scalar-relativistic Hartree-Fock gives the Fe–Cs pair (neutral atoms, isolated) (lowest electronic state found, relative to the separate atoms) (remark: not checked against measurements) a pair interaction energy at an interatomic distance of 0.7 Å of 681.2 eV, a pair interaction energy at an interatomic distance of 0.8 Å of 424.9 eV, a pair interaction energy at an interatomic distance of 0.9 Å of 265.8 eV, a pair interaction energy at an interatomic distance of 1 Å of 167.4 eV, a pair interaction energy at an interatomic distance of 1.1 Å of 109.2 eV and a pair interaction energy at an interatomic distance of 1.2 Å of 73.81 eV.

HSE06+rVV10 on r2SCAN+rVV10 geometries predicts that W adatom on free-standing single-layer hexagonal BN with a four-atom vacancy (one N plus its three nearest neighbours) and 6 O-substituted rim atoms (where it lands, in a periodic sheet of 68 atoms) has a highest occupied eigenvalue aligned to the electrostatic vacuum potential on the atom's side of -3.84 eV and a lowest unoccupied eigenvalue aligned to the electrostatic vacuum potential on the atom's side of -1.65 eV.

HSE06 gives one absorbed water molecule (undissociated or split into a hydroxyl pair) in an amorphous oxide with cation ratio In:Ga:Zn = 2:3:1 (at a site beside a void where it rests at charge 0 as two hydroxyls, with O bonded to In at 2.09 Å, In at 2.21 Å, and O bonded to Zn at 1.94 Å, In at 2.14 Å, Fermi level at the conduction band minimum, against water vapour) (remark: a learned potential made the glass; not checked against measurements, and a related check on crystals missed; without dispersion; one site in one model) a formation energy in charge state 0 of -0.72 eV.

PBEsol predicts that scandium-doped wurtzite AlN (37.5% of cation sites) (stress-free, one quasi-random Al30Sc18N48 cell, single domain) has a piezoelectric coefficient d33 of 39.8 pm/V, a piezoelectric coefficient d31 of -14.1 pm/V, a piezoelectric coefficient d15 of -2.4 pm/V and a piezoelectric strain coefficient d33,f of a laterally clamped film, along c of 16.85 pm/V.

PBEsol predicts that the (301) twin interface in NiSi (MnP type) (remark: not checked against measurements) has a separation work of 4.27 J/m².

HSE06 predicts that the Rh_i defect in diamond cubic Si (in its lowest form at each charge) has a (0/+) defect level above the top of the valence band of 0.18 eV, a ∂(ε(+1/0) − E_VBM)/∂P of -6 meV/GPa and a pressure coefficient of E_C − ε(+1/0) of -12 meV/GPa.

r2SCAN-D4/SMD//B3LYP-D4 gives the aqueous cleavage of the Si-C bond of Si(CH2SiH3)(OH)2-CH2SiH3 (a cluster model of SiC or SiCO) by water (3 further explicit waters, in pure water, direct path with no adduct) (remark: this method missed its lab check) a maximum Gibbs energy rise from the reactants or any minimum to a later transition state at 25 °C of 172.7 kJ/mol and a log10 of the reaction rate per bond in 1/s from the Eyring equation for pure water at 25 °C of -17.5.

ωB97M-V//ωB97X-D3(BJ) predicts that the gas-phase dissociative electron attachment e⁻ + SiMe3(OAc) → SiMe3⁻ + OAc (remark: not checked against measurements) has a 0 K thermochemical threshold energy of 4.49 eV.

RPBE//rev-vdW-DF2 predicts that the reaction MoH2Cp2(g) + Si2Cl6(g) + 3 H2(g) → MoSi2(s) + 2 CpH(g) + 6 HCl(g) (remark: this method missed its lab check, putting depositions too far uphill) has an electronic reaction energy ΔE_r of 2.50 eV, a Gibbs reaction energy at 200 °C, all gases at 1 bar each of 0.29 eV, a Gibbs reaction energy at 300 °C, all gases at 1 bar each of -0.18 eV and a Gibbs reaction energy at 400 °C, all gases at 1 bar each of -0.64 eV.

r2SCAN+rVV10 gives a free-standing Hf0.5Zr0.5O2 slab (parent phase: non-polar orthorhombic Pbcn, orientation: (010), cation layers: 4) (indexed on a 4.9 × 5.7 × 5.2 Å cell, Hf and Zr in alternate planes, bare) (remark: this method missed its lab check) a percentage change from bulk in the separation of cation layers 1 and 2 (labelled from the surface whose vacuum level is higher) of -2.0 %, a percentage change from bulk in the separation of cation layers 2 and 3 (labelled from the surface whose vacuum level is higher) of -0.8 % and a percentage change from bulk in the separation of cation layers 3 and 4 (labelled from the surface whose vacuum level is higher) of -2.7 %.

r2SCAN+rVV10 gives the reaction Ru(EtCp)2 → C14H17Ru* + H* (by C-H scission; Ru(EtCp)2 = bis(ethylcyclopentadienyl)ruthenium) at a full inhibitor layer of iodoethane (bound by EtI → C2H4* + I* + ½ H2; 2.5 per nm²) on bare Ru(0001) (1.57 nm² cell) (remark: the inhibitors move aside, over an unknown barrier) a Bader charge on the reacting Ru atom in the transition state of 0.12 e, a Bader charge on the reacting C atom in the transition state of -0.25 e and a Bader charge on the reacting H atom in the transition state of -0.03 e.

r2SCAN gives an In atom (bonded to 5 O; 2.90 Å from the defect) at interstitial H (charge -1; as a hydroxyl; nearest metals Zn at 2.4 Å, In at 2.6 Å, In at 2.7 Å, In at 2.7 Å and In at 2.8 Å) in amorphous indium gallium zinc oxide with an atomic ratio of In:Ga:Zn = 5:1:3 (remark: not checked against measurements; a learned potential made the glass; it may ionize in a larger cell; metals trap two of the electrons, and in HSE06 such forms are almost never as stable as charge +1; without the cell's charged background, about 0.2 eV higher per unit of positive charge; with the core hole its sign may differ) a ΔE_B(In 1s, initial state) with respect to the pristine-film In average of -0.12 eV and a defect-induced initial-state shift in the In 1s binding energy of the same atom of 0.07 eV.

CCSD(T)//ωB97X-D3(BJ) predicts that e + SiHF2I → H + SiF2I+ + 2e (dissociative ionization, gas phase) (remark: not checked against measurements) has a 0 K thermochemical threshold energy of 12.06 eV.

DLPNO-CCSD(T)/CBS//B3LYP-D4 plus ωB97M-V/SMD solvation with no outer waters predicts that the aqueous equilibrium [NbO(OH)4(H2O)]⁻ + C4H6O6 ⇌ [NbO(C4H4O6)(OH)2]⁻ + 3 H2O (ligand, in any protonation state: L-tartrate) (remark: not checked against measurements, and ωB97M-V/SMD's mean absolute error on binding constants is 8.1 log units) has a logarithmic equilibrium constant log K at 25 °C of 14.9.

LAK + Boltzmann transport with a constant mean free path gives hcp Hf [P63/mmc] (r2SCAN structure) (remark: not checked against measurements) an orbital magnetoresistance with the field perpendicular to the current (three-axis average, field × mean free path = 100 T nm) of 0.28 %, an orbital magnetoresistance with the field perpendicular to the current (three-axis average, field × mean free path = 1000 T nm) of 17 %, an orbital magnetoresistance with field parallel to current (average of three axes, B times mean free path = 100 T nm) of 0.049 % and an orbital magnetoresistance with field parallel to current (average of three axes, B times mean free path = 1000 T nm) of 1.2 %.

harmonic transition-state theory on rev-vdW-DF2 predicts that the reaction Ta((CH3)3CNH)N* → TaN* + (CH3)3CNH* on N-terminated ε-TaN(10-11) (remark: this method missed its lab check on barriers; an earlier saddle may be higher) has a log10 k_fwd (s⁻¹) at 200 °C of 3.9, a log10 k_fwd (s⁻¹) at 300 °C of 5.6, a log10 k_fwd (s⁻¹) at 400 °C of 6.8 and a 300 °C reverse rate constant per site at unit coverages, log10(k/s⁻¹) of 5.4.